DFT-HSE06 predicts that CuSi2 [P4/mmm] has a frequency of the lowest Γ-point optical mode (negative values denote imaginary frequencies) of 52.94 cm^-1.
r2SCAN+rVV10 predicts that Pb2VI6 [C2/m] (in the VSn2I6 lattice) has a nearest-neighbor distance averaged over all atoms of 3.018 Å and an average of the 6 shortest interatomic distances from the Pb site of 3.196 Å.
DFT-PBEsol gives K2AuF [R-3m] a formation energy per atom of -1.32 eV per atom.
DFT (LDA) gives BeMg3Te4 [I-42m] (remark: doubtful: it includes the strain energy of another functional's geometry) a formation energy per atom of -0.69 eV per atom.
DFT-HSE06 predicts that Pd2Si [P-62m] has an average DOS within approximately ±0.2 eV of the Fermi level of 0.162 states/eV per atom.
DD-RSH-CAM predicts that RbAgTiF6 [P312] (on the lattice of KAgTiF6) has a calculated lowest direct bandgap of 8.787 eV.
DFT-r2SCAN gives InGa4P2As3 [R3m] (+2.4% biaxial strain in the (0001) plane) a V/N of 23.7 Å³ per atom.
r2SCAN+D4 gives InAl2P2As [I-4m2] (remark: doubtful) a CBM effective mass of 0.33 m₀.
optB88-vdW predicts that Ir3Rb2CsO6 [Cm] (remark: doubtful: it includes the strain energy of another functional's geometry) has a formation energy per atom of -1.06 eV per atom.
DFT-PBEsol gives Au3Cu5 [Cmmm] a formation energy per atom of -0.04 eV per atom.
AM05 predicts that Sn2Ge3S2Te3 [Cm] (remark: doubtful) has a directional harmonic mean hole mass ⟨1/m_h*⟩⁻¹ of 0.249 m₀.
GLLB-SC gives Zn2STe [P-4m2] (uniaxially strained by +1.6% along [001]) a calculated lowest direct bandgap of 1.746 eV.